* Pt-Ni-Cu compound PtNi2Cu3 (space group #8), (0 1 0) surface plane, 3.9-Å-thick slab: vdW-DF-C09 (remark: doubtful) net magnetic moment 0.20 μB per atom
* Cs2KCrBr6 (cesium potassium chromium bromide) (space group #225), (1 1 0) surface plane, 7.9-Å-thick slab: r2SCAN+rVV10 net magnetic moment 0.30 μB per atom